Pb₂S₃Sn in Amm2, -1.5% uniaxial strain along [001], other dimensions held; rev-vdW-DF2; mean electron mass: 0.20 electron masses
HgLiRbSe₂ in I4̄m2; vdW-DF3-opt2; volume: 26.6 Å³ per atom
Au2CuIn4 in R-3m; DFT-PBEsol (remark: without LO-TO splitting); top optical phonon: 216 cm⁻¹
MnRh₅ in P4/mmm; DFT (r2SCAN); density of states within about 0.4 eV of the Fermi level: 1.122 states/eV per atom; largest spin moment on one atom: 3.370 μB
Cr₅Ni in Cmmm; PBEsol+DMFT; largest lasting moment of a d shell in the paramagnet: 0.571 μB; largest instantaneous moment of a d shell: 2.084 μB; mass enhancement of the quasiparticles: 1.419
mercuric sulfide in R3m; vdW-DF-cx; calculated band gap: 0.00 eV [observed: HgS (α (cinnabar, hexagonal), P3121): band gap = 2.0 eV]
AuCoSn₆ in R3̄; DFT (r2SCAN); density: 8.372 g/cm³; mean distance to the nearest neighbour: 2.536 Å; lattice constant a: 6.372 Å; lattice constant c: 16.39 Å; mean distance from the Co site to its 6 nearest neighbours: 2.493 Å
In₂NiYb in Cmcm, -3% uniaxial strain along [010], other dimensions held; MACE-MPA-0 (machine-learned potential); energy relative to the unstrained cell: 3.751 meV/atom; uniaxial stress, positive in tension: -1.929 GPa